Within r²SCAN+rVV10, a 6-atom Mo cluster on bare monoclinic HfO2(-111) (lowest flat-lying form) is found to have a shortest Mo-Mo distance within the cluster of 2.12 Å, a shortest distance to a surface O atom of 2.06 Å, a net Bader charge on the cluster of 0.82 e, a net Hirshfeld spin moment on the cluster of 0.2 μB and an adhesion energy against the free cluster frozen in this shape (positive if bound) of 7.94 eV.
a 2-atom Mo cluster on bare RuAl(110) (lowest flat-lying form) was studied in DFT-PBEsol, where its shortest Mo-Mo distance within the cluster equals 2.89 Å, its shortest distance to a surface Ru atom equals 2.33 Å, its net Bader charge on the cluster equals 0.05 e, its net Hirshfeld spin moment on the cluster equals 0.0 μB and its adhesion energy against the free cluster frozen in this shape (positive if bound) equals 9.64 eV.